DFT results

CH3OH(ads) → CH2OH(ads) + H(ads) on acetylacetonate-covered Ir(111) (3.1 ligands/nm²), 1.61 nm² cell, acac: acetylacetonate; optB88-vdW//rev-vdW-DF2 (remark: the same calculation in rev-vdW-DF2 missed its lab check on clean surfaces' barriers; the layer has a lower arrangement that the search missed; the search may have missed a lower arrangement of the layer); activation energy from the adsorbed reactant 1.38 eV; E_a,app (from the gas-phase reactant) 0.87 eV
Si0.5Ge0.5(100)(2×1) with two H per dimer (one on each atom), etch step (*Ge)(*Si)(*SiH)GeH + HCl(g) → (*Ge)(*Si)GeHCl + *SiH2 (HCl breaking the Ge-Si dimer bond), at the Ge that starts bonded to H at 1.54, Si at 2.40, Si at 2.46 and Ge at 2.44 Å, whose 2.46 Å bond breaks, 1.22 nm² cell; HSE06-D3(BJ)//r2SCAN+rVV10 with a ωB97M-V cluster correction (remark: not checked against measurements; one random arrangement of the alloy); adsorption energy ΔE_ads of the unreacted species (more negative = more strongly bound) -0.21 eV; reaction energy ΔE_r (product relative to isolated reactants) -0.74 eV
amorphous oxide of In and Zn in the atomic ratio 2:1, In atom (with a share of the trapped electrons; neighbours O at 2.06, 2.14 and 2.16 Å; nearest metal Zn at 2.99 Å; 1.23 Å from the defect) at an O vacancy (charge 0; the missing O was bonded to 3 In and 1 Zn; nearest metals In at 1.2 Å, In at 2.2 Å, In at 2.4 Å, Zn at 2.6 Å and In at 3.6 Å); r2SCAN ΔSCF (remark: not checked against measurements; a learned potential made the glass; it may ionize in a larger cell); In 3d binding energy relative to the average for indium in the defect-free film -0.53 eV
CuCl2(001), reaction Cu(Me2amd)2* → Cu vacancy + Cu(Me2amd)2(g) (Me2amd = N,N'-dimethylacetamidinate) at a top Cu atom (originally bonded to 4 Cl), 1.67 nm² cell; rev-vdW-DF2//r2SCAN+rVV10 (remark: not checked against measurements; a lower magnetic state may exist; a state is an ion pair, not a neutral adsorbed molecule; a state may be metastable; an electron also moves, which the equation doesn't show; its electronic state is in doubt); desorption energy (E_des) of the etch product 2.68 eV
Si–N bond cleavage in SiF3-NHSiH3 (silicon nitride cluster model) via acid hydrolysis with aqueous H3O⁺, 2 further explicit waters, etchant at 1 mol/L, associative path; ωB97M-V/C-PCM//B3LYP-D4 (remark: this method missed its lab check; ωB97M-V's Si-N barriers are far below those from measured etch rates); ΔG‡ at 25 °C (maximum rise in G from the reactants or any prior minimum) 62.5 kJ mol⁻¹; log10 of the per-bond transition state theory rate in s⁻¹ at 25 °C in 1 M etchant 1.8
W (Im-3m), kink in the step along [1-11] on the (110) surface, unreconstructed, from the vicinal (17 14 -5) surface with kinks 11.8 Å apart and terraces 9.2 Å wide, mean over the W atoms with 12 neighbours within 3.28 Å; PBEsol; outward relaxation perpendicular to the vicinal surface relative to the bulk-terminated position 0.04 Å; mean signed deviation of bond lengths from their bulk values -0.3 %; occupied d-band center relative to the Fermi level -2.66 eV
Mo(110)/w-Al0.67Sc0.33N(0001)/Mo(110) capacitor in short circuit, 8 cation planes thick, ordered alloy with zigzag chains of the rarer cation, bcc Mo strained to fit the film, single domain, with Y in place of all the outermost cations at its top interface, polarized toward the top interface; r2SCAN+rVV10 (remark: not checked against measurements); avg. out-of-plane polar cation–anion offset (bulk) 0.50 Å
w-AlN, pair made of substitutional yttrium on the aluminum site and substitutional germanium on the aluminum site (YAl–GeAl), charge 0, spin 1/2, about C1 symmetry, nucleus: N with 2 Al at 1.83 to 1.84 Å, 1 Ge at 1.91 Å and 1 Y at 2.19 Å, 1.91 Å from the atom with the most spin; r2SCAN on HSE06 geometries (remark: this charge is never the stable one); Voronoi atomic spin population ρ 0.129 electrons